{"compound": "a free-standing (-111) film of 6 cation layers cut from monoclinic (P21/c) ZrO2", "system": "bare, doped with 1 Hf for Zr per 44 Å² cell, dopants in the middle layers", "method": "r²SCAN on r²SCAN+rVV10 geometries", "remark": "not checked against measurements", "solution energy (taking up monoclinic HfO2 and giving off monoclinic ZrO2) [eV per Hf]": 0.004, "absolute difference in vacuum-level step between the doped and undoped films [eV]": 0.03}